Q: What does r2SCAN with HSE06 band edges + a hydrogenic model with r2SCAN's band mass give for H substituting for O in rutile SnO₂ (space group P4₂/mnm, no. 136) (remark: the host's gap may be too narrow; this method missed its lab check)?
A: The (+1/0) level relative to the valence band maximum is 2.83 eV and the (+1/0) level's depth below the conduction band minimum is 0.02 eV.
When SnO2 (P42/mnm) is measured, the defect level below the conduction band is 50 meV (for H, donor, activation energy, seen after H2 exposure) and the defect level below the conduction band is 50 meV (single crystal, for H, donor, after exposure to H2).

Q: What does PBEsol (partly with r2SCAN force constants) + T-matrix and Boltzmann transport give for H substituting for N in beta-Si₃N₄ (1 × 10²⁰ cm⁻³ uncharged defects, N sublattice (2c, on the C3 axis), H displaced from the ideal site on relaxation, orientation-averaged) (remark: the same calculation in r2SCAN missed its lab check; this method makes the pure crystal's conductivity far too high; rough, as an atom is too loosely held to be harmonic)?
A: The excess thermal resistivity at 300 K is 9.8 m K/kW.